First-principles data

Formula, Space group, Functional, Result
IrNi4Ag3, No. 156, DFT (PBEsol), ΔE_f 0.19 eV/atom
HfSi, No. 194, DFT (PBEsol), compression modulus 95 GPa